DFT results

r2SCAN+rVV10 gives the etch step (*O)2SiF2 + H(g) → (*O)SiF2• + *OH (H• breaking the Si-O back bond, from the O side; once the site has reacted with 1 HF) on amorphous SiO2 with a surface OH density of 4.1 nm⁻² (site with one Si initially coordinated to two F (1.57, 1.58 Å) and two O (1.60, 1.61 Å), cleavage of its 1.61 Å bond, 1.45 nm² surface cell) (remark: one patch of a glass that a learned potential made; one site of one small amorphous model; the surface is metastable, as it has a lower form) an energy of the highest occupied state of the initial slab, referenced to vacuum of -8.03 eV, a slab LUMO energy vs. vacuum before the reaction step of -1.70 eV and a transition-state shift in the cell's outward dipole moment, referenced to the surface before the step of -0.18 e Å.
r2SCAN+rVV10 predicts that the reaction Si2H6(g) + Cl* → SiH3* + SiH3Cl(g) (exchange with a surface group; the two bonds swap partners) at a surface Si atom on Cl-terminated Si(111) (computational cell spanning 1.15 nm^2) (remark: its k-points omit Γ, so the gap may be too wide) has an energy of the slab's highest occupied state with respect to vacuum prior to reaction of -6.01 eV, an energy of the slab's lowest unoccupied state relative to the vacuum level before reaction of -4.82 eV, a post-reaction HOMO level of the slab relative to E_vac (any gaseous by-product removed) of -5.84 eV and a slab ε_LUMO referenced to the vacuum level (after the step, any evolved gas removed) of -4.64 eV.